* ZrVW2 (P4/mmm): PBEsol elastic tensor component C13 160.0 GPa, elastic tensor component C33 252.3 GPa, elastic tensor component C44 36.98 GPa, direction-averaged Drude plasma frequency 6.934 eV, bare in-plane plasma frequency ωp,ab 7.416 eV, ħω_p,c 5.851 eV
* ordered Sr0.5Ca0.5WO4 (I-4): AM05 (remark: doubtful: it includes the strain energy of another functional's geometry) ΔH_mix relative to SrWO4 (I41/a) and CaWO4 (I41/a) 8.106 meV per atom
* Cs2GeP2 (Ibam): PBEsol (remark: without LO-TO splitting) highest Γ-point phonon frequency 354 cm⁻¹
* cubic titanium trialuminide, sheared by +3% between the [110] and [001] axes: PBEsol+DMFT max. long-lived d moment (PM state) 0.150 μ_B, maximum instantaneous local moment of a d shell 1.655 μ_B, ratio of the quasiparticle effective mass to the band mass 1.129
* AuBSe2 (I-42d): SOGGA11 (remark: without LO-TO splitting) highest Γ-point phonon frequency 573 cm⁻¹
* Ca2NiPd (Fm-3m): HSE06 (remark: doubtful: a missing or small moment may come from starting with too little spin, or none) lowest optical-branch frequency at the BZ center (negative for an imaginary mode) 73.25 cm⁻¹
* ordered Cd0.2Mg0.8S0.4Se0.6 (Imm2): r²SCAN lowest optical-branch frequency at the BZ center (negative for an imaginary mode) 43.90 cm⁻¹
* SrAlInSnO6 (R3): HSE06 calculated band gap 3.78 eV
* NaBC (P6_3/mmc): r2SCAN+D3(BJ)-ATM average volume per atom 9.4 Å³ per atom
* TaNb2Al9 (Fmmm): HSE06 density of electronic states g(E) within roughly 0.4 eV on either side of the Fermi level 0.118 states/eV per atom
* Zn2PbSiSbP3 (P1): HSE06 calculated band gap 0.51 eV
* TiRu3C (Pm-3m), in the ZrRu3C lattice: r²SCAN (remark: without LO-TO splitting) highest Γ-point phonon frequency 488 cm⁻¹
* Ta4Nb3 (P6/mmm), biaxial ε∥ = -1.2%, (0001) plane: HSE06 density of electronic states g(E) within roughly 0.2 eV on either side of the Fermi level 0.709 states/eV per atom, average in-plane normal stress (+ tensile, − compressive) -3.521 GPa
* ScYAl2N4 (P2/m), in the ScInAl2N4 lattice: HSE06 calculated lowest direct band-gap energy E_dir 1.666 eV
* Ca2LaLu (P4mm): LDA average volume per atom 33.3 Å³ per atom
* Li5HF4 (R-3m), +3% equibiaxial strain in (0001), other strain components zero: RS-DDH calculated lowest direct band-gap energy E_dir 9.160 eV